DFT results

Compound	Symmetry	Case	Theory	Result
Ca3SiO	Imma	-3.6% uniaxial strain along [010]	r2SCAN+D4	ΔE vs. the undeformed cell 11.75 meV/atom; uniaxial stress (+ tensile, − compressive) -5.154 GPa
Hg4MgSTe4	Imm2	uniaxial strain ε = -2% along [001]	N12	ΔE vs. the undeformed cell 0.911 meV/atom; uniaxial stress (+ tensile, − compressive) -0.412 GPa
scheelite-type MoCaO4	I4_1/a	+1% (110) biaxial strain	vdW-DF-C09	ΔE vs. the undeformed cell 1.118 meV/atom; ⟨σ∥⟩ (tension positive) 1.408 GPa
Ga2InBSb3P	Cm	-1% (010) biaxial strain	PBEsol	ΔE vs. the undeformed cell 1.837 meV/atom; ⟨σ∥⟩ (tension positive) -1.163 GPa
Ag2BeGeTe3Se	P1	under biaxial strain of +3% in the (001) plane, other dimensions fixed	r2SCAN	ΔE vs. the undeformed cell 15.58 meV/atom; ⟨σ∥⟩ (tension positive) 2.845 GPa
B3P2Sb	P3m1	under biaxial strain of +1.5% in the (0001) plane, other dimensions fixed	PBEsol	ΔE vs. the undeformed cell 6.714 meV/atom; ⟨σ∥⟩ (tension positive) 5.154 GPa
In2NP	P3m1	under biaxial strain of +1.5% in the (0001) plane, other dimensions fixed	SevenNet-0+D3(BJ) (machine-learned potential)	ΔE vs. the undeformed cell 4.836 meV/atom; ⟨σ∥⟩ (tension positive) 2.476 GPa
CsRbSn2O3	R-3m	-2.4% biaxial strain in the (10-10) plane	r2SCAN	ΔE vs. the undeformed cell 5.481 meV/atom; ⟨σ∥⟩ (tension positive) -1.523 GPa
rhombohedral Sb	R-3m	+1% biaxial strain in the (11-20) plane	LDA	ΔE vs. the undeformed cell 1.496 meV/atom; ⟨σ∥⟩ (tension positive) 0.805 GPa
tetragonal scheelite VBiO4	I4_1/a	under biaxial strain of +2% in the (001) plane, other dimensions fixed	r2SCAN	ΔE vs. the undeformed cell 10.21 meV/atom; ⟨σ∥⟩ (tension positive) 6.122 GPa
Ba-Cu-Au compound Ba2CuAu	P6_3/mmc	uniaxial strain ε = +1.5% along [1-100]	CHGNet 0.3.0 (machine-learned potential)	ΔE vs. the undeformed cell 0.508 meV/atom; uniaxial stress (+ tensile, − compressive) 0.270 GPa
cadmium zinc tin selenide CdZnSnSe4	I-4	under biaxial strain of +2% in the (001) plane, other dimensions fixed	r2SCAN	ΔE vs. the undeformed cell 4.876 meV/atom; ⟨σ∥⟩ (tension positive) 1.361 GPa